According to HSE, a C vacancy near the SiO2/4H-SiC(1-100) interface (2.0 Å inside the 4H-SiC as measured from interface 1, site with 4 bonds to Si) (remark: one site in one model; this method missed its lab check) has an effective correlation energy U for defect charge q = -1 of -0.01 eV. According to HSE, a vacancy on the Ga site near the interface of Si3N4 on both polar surfaces of Al0.25Ga0.75N (0.7 Å from interface 1 toward the Al0.25Ga0.75N bulk, metal-polar (0001) Al0.25Ga0.75N/Si3N4 boundary, bonds to 4 N) (remark: one site in one model; includes a wider rearrangement of the stack; this method missed its lab check) has an effective correlation energy U for defect charge q = +1 of 1.99 eV and an effective correlation energy U for defect charge q = 0 of -1.05 eV.